{"formula": "intermetallic LaSnPb2", "sg": "P4/mmm, no. 123", "xc": "DFT (PBE)", "in-plane ρ0 × λ (⊥ c) [10⁻¹⁶ Ω m²]": 10.88, "ρ0λ along c [10⁻¹⁶ Ω m²]": 10.79, "ΔE_mix vs. Pm-3m LaSn3 and Pm-3m LaPb3 [meV per atom]": 6.601, "G_VRH [GPa]": 21.59, "polycrystalline Young's modulus (Hill) [GPa]": 56.54, "Poisson's ratio (Hill)": 0.309}